Relaxed structures from a DFT study of these cases:
- bulk polar (Pca21) Hf0.5Zr0.5O2; ordered alloy, stress-free
- bulk fcc Ir; stress-free
- a shorted capacitor of polar (Pca21) Hf0.5Zr0.5O2 (111) between Ir(111) electrodes; 6 cation planes thick, ordered alloy, fcc Ir strained to fit the film, abrupt single-domain model

They can include metastable forms, forms that only their symmetry keeps from distorting, and reference structures, such as a clean host or a free molecule. Many lattices were held, and may come from another functional. Learned potentials proposed many of the starting structures, and made any amorphous part.

A periodic stack of film and electrode (12 Hf, 35 Ir, 46 O and 12 Zr atoms), relaxed in r2SCAN+rVV10 with its third lattice vector free:
105
Lattice="-3.4862 6.227 0 -7.2698 0 0 -1.3904 1.3136 28.9944" pbc="T T T"
Hf -8.984 3.236 0.164
O -3.465 2.009 0.502
O -9.087 5.33 0.906
O -7.003 3.06 0.97
O -0.681 0.414 1.638
O -4.618 3.753 1.904
O -6.853 6.213 2.044
O -1.896 3.21 2.284
O -5.502 1.168 2.746
Hf -3.572 2.028 2.718
Zr -7.301 2.102 2.838
Zr -8.694 5.265 2.957
Hf -5.188 5.352 3.037
O -6.953 4.115 3.494
O -1.779 1.201 3.773
O -3.254 5.122 3.852
O -4.124 2.533 4.613
O -8.105 5.844 4.941
O -6.857 2.12 5.044
O -5.376 5.333 5.185
O -8.99 3.3 5.659
Hf -7.038 4.146 5.696
Zr -3.529 4.222 5.794
Zr -1.431 1.168 5.876
Hf -5.186 1.254 5.988
O -10.46 6.233 6.425
O -5.248 3.341 6.736
O -3.239 1.017 6.811
O -7.605 4.642 7.587
O -8.113 1.739 7.872
O -3.065 4.243 7.994
O -5.375 1.225 8.125
O -5.202 5.411 8.627
Hf -10.531 6.276 8.642
Zr -7.01 6.341 8.748
Zr -4.909 3.29 8.838
Hf -8.671 3.368 8.938
O -3.194 2.128 9.386
O -8.735 5.466 9.699
O -6.721 3.128 9.755
O -7.609 0.558 10.518
O -4.33 3.834 10.844
O -6.549 6.377 10.932
O -8.864 3.331 11.068
O -5.194 1.321 11.615
Hf -3.258 2.156 11.598
Zr -7.016 2.248 11.682
Zr -8.389 5.403 11.782
Hf -4.891 5.472 11.897
O -6.679 4.272 12.301
O -1.486 1.323 12.643
O -10.199 5.284 12.647
O -3.786 2.64 13.571
O -6.521 2.337 13.85
O -7.719 6.054 13.821
O -5.058 5.323 14.016
O -8.643 3.514 14.24
Hf -6.803 4.359 14.61
Zr -3.164 4.362 14.648
Zr -8.334 1.39 14.695
Hf -4.959 1.419 14.774
O -10.213 6.4 15.077
Ir -4.205 3.466 17.023
Ir -2.184 1.706 17.12
Ir -6.799 2.629 17.119
Ir -8.817 4.375 17.21
Ir -6.241 5.27 17.169
Ir -10.811 6.167 17.159
Ir -4.731 0.811 17.287
Ir -7.867 1.427 19.335
Ir -4.636 4.978 19.334
Ir -5.246 2.315 19.393
Ir -2.633 3.196 19.36
Ir -7.242 4.099 19.402
Ir -9.32 5.85 19.411
Ir -6.663 6.766 19.421
Ir -6.305 1.133 21.584
Ir -3.676 2.037 21.598
Ir -8.341 2.912 21.574
Ir -5.714 3.82 21.593
Ir -10.378 4.694 21.613
Ir -7.753 5.587 21.608
Ir -5.14 6.469 21.597
Ir -6.784 2.638 23.739
Ir -2.157 1.734 23.813
Ir -4.166 3.529 23.846
Ir -8.838 4.397 23.822
Ir -6.193 5.302 23.83
Ir -10.861 6.182 23.808
Ir -8.245 7.072 23.82
Ir -7.838 1.478 25.916
Ir -5.258 2.339 25.973
Ir -2.605 3.199 26.026
Ir -7.236 4.107 25.951
Ir -9.304 5.891 25.95
Ir -4.676 5.024 26.054
Ir -6.718 6.781 26.05
O -9.31 5.807 27.929
O -2.485 2.962 28.08
O -4.729 5.46 28.171
O -6.906 6.66 28.45
O -7.061 2.489 28.507
Hf -4.953 7.502 28.761
Zr -5.316 1.315 28.907
Zr -6.604 4.481 28.899

A periodic stack of film and electrode (12 Hf, 35 Ir, 46 O and 12 Zr atoms), relaxed in r2SCAN+rVV10 with its third lattice vector free:
105
Lattice="-3.4862 6.227 0 -7.2698 0 0 2.2769 -0.0792 28.9175" pbc="T T T"
Hf -8.932 3.206 0.101
O -3.26 1.96 0.547
O -8.911 5.199 0.785
O -7.053 3.133 0.885
O -0.624 0.437 1.67
O -4.608 3.706 1.971
O -6.819 6.214 2.122
O -1.856 3.214 2.316
O -5.475 1.141 2.785
Hf -3.508 2.011 2.772
Zr -7.266 2.106 2.886
Zr -8.638 5.253 2.979
Hf -5.151 5.346 3.082
O -6.906 4.097 3.506
O -1.71 1.193 3.807
O -3.21 5.106 3.862
O -4.069 2.5 4.651
O -8.07 5.81 4.953
O -6.812 2.106 5.06
O -5.337 5.313 5.204
O -1.676 3.278 5.68
Hf -6.999 4.124 5.733
Zr -3.485 4.203 5.826
Zr -1.391 1.152 5.928
Hf -5.146 1.229 6.021
O 0.342 -0.012 6.445
O -3.204 0.987 6.83
O -5.21 3.315 6.753
O -7.568 4.617 7.611
O -0.788 1.731 7.893
O -3.021 4.216 7.998
O -5.336 1.2 8.152
O -5.164 5.407 8.589
Hf 0.263 0.017 8.674
Zr -3.493 0.085 8.788
Zr -4.877 3.281 8.868
Hf -1.363 3.353 8.976
O -3.143 2.101 9.397
O -8.715 5.434 9.719
O -6.683 3.121 9.793
O -0.329 0.531 10.548
O -4.237 3.896 10.788
O -3.022 0.074 10.945
O -1.54 3.326 11.114
O -5.165 1.284 11.561
Hf -3.221 2.134 11.588
Zr -6.996 2.186 11.725
Zr -8.347 5.372 11.827
Hf -4.83 5.455 11.961
O -6.573 4.205 12.383
O -1.492 1.324 12.677
O -2.879 5.342 12.765
O -3.913 2.812 13.343
O -7.611 6.03 13.735
O -6.584 2.179 13.868
O -4.994 5.484 14.137
O -1.338 3.531 14.358
Hf -6.725 4.271 14.566
Hf -4.862 1.372 14.726
Zr -3.201 4.258 14.723
Zr -1.035 1.274 14.783
O 0.818 0.123 15.315
O -2.953 1.71 15.418
O -5.04 3.372 15.473
Ir -5.854 0.529 17.355
Ir -3.161 1.462 17.45
Ir -7.292 4.979 17.405
Ir -0.589 2.37 17.457
Ir -5.235 3.252 17.493
Ir -2.6 4.139 17.532
Ir -4.655 5.905 17.518
Ir -4.285 0.28 19.582
Ir -6.303 2.031 19.612
Ir -3.691 2.937 19.643
Ir -1.646 1.173 19.658
Ir -1.064 3.847 19.71
Ir -5.753 4.712 19.655
Ir -3.111 5.606 19.705
Ir -4.767 1.759 21.839
Ir -2.722 -0.01 21.863
Ir -0.107 0.88 21.887
Ir -2.136 2.656 21.875
Ir -6.788 3.55 21.871
Ir -4.179 4.437 21.873
Ir -1.562 5.33 21.893
Ir -3.196 1.498 24.023
Ir 1.419 0.583 24.106
Ir -0.559 2.39 24.106
Ir -5.259 3.253 24.055
Ir -2.629 4.15 24.115
Ir -7.271 5.044 24.093
Ir -4.661 5.931 24.098
Ir -4.263 0.352 26.204
Ir -1.675 1.202 26.24
Ir -3.72 2.963 26.234
Ir -1.061 3.867 26.261
Ir -3.142 5.641 26.34
Ir -6.259 2.093 26.422
Ir -5.731 4.742 26.364
O -1.099 4.068 28.332
O -3.173 5.395 28.544
Zr -1.57 -0.012 28.812
Hf -8.406 6.046 28.789
O -3.357 1.134 28.883
Zr -2.904 3.072 28.905
